Simulation summary

At the DFT (r2SCAN) level, Sr3RhO5 [Pmc21] shows a mean atomic volume of 16.1 Å^3/atom.

According to DFT (r2SCAN), ZrRuSe(110) [F-43m, #216] has a work function φ of 3.58 eV.

According to r²SCAN+U, MnGeBO5 [P21/m] has a mass per unit volume of 4.76 g/cm³ and a ΔE vs. competing phases of 64 meV/atom.

At the DFT (r2SCAN) level, Sr3YFeN4 [P-1, #2] shows a mass per unit volume of 4.95 g/cm³, a ΔE vs. competing phases of 217 meV/atom and a cohesion energy of 4.55 eV atom⁻¹.

At the DFT (r2SCAN) level, LiNb2O4 [Pnnm] shows a mean atomic volume of 11.2 Å^3/atom.

According to r²SCAN+U, CdMn3Ti2O8 [C222_1, #20] has a mass per unit volume of 4.94 g/cm³ and a ΔE vs. competing phases of 13 meV/atom.

According to r²SCAN with independent particles and HSE06's gap, where absorption reaches 1 per μm, G-La2Si2O7 [P2_1/c, #14] (gap: HSE06, wavelength: 265, thickness: 500) (remark: by direct transitions alone, 0.12 eV above the indirect gap) has a photon energy at α = 1 × 10⁴ cm⁻¹ of 7.06 eV.

At the hybrid DFT (HSE06) level, Mo3O4F4 [P3m1, #156] shows a calculated smallest direct band-gap energy Eg,dir of 3.51 eV.